Simulation summary

The reaction O-H* + Ru(dmpd)2 → O-Ru(dmpd)* + Hdmpd (Ru(dmpd)2 = bis(2,4-dimethylpentadienyl)ruthenium) at a full inhibitor layer of bis(dimethylamino)dimethylsilane (bound by SiMe2(NMe2)2 + H* → SiC4H12N* + C2H7N; 2.1 per nm²) on amorphous SiO2 with 4.1 OH per nm² (1.45 nm² cell, gas at 10 Pa) was studied in transition-state theory on ωB97M-V//r2SCAN+rVV10 (remark: not checked against measurements; from a constrained structure, not a true saddle; one patch of a glass that a learned potential made; the separated products may be too high; the slab has a lower form; with estimated vibrations), where its log10 of the site-normalized net reaction rate in s⁻¹ at 150 °C, with competing channels neglected equals -12.4, its log10 of the site-normalized net reaction rate in s⁻¹ at 250 °C, with competing channels neglected equals -10.3 and its log10 of the site-normalized net reaction rate in s⁻¹ at 350 °C, with competing channels neglected equals -8.9.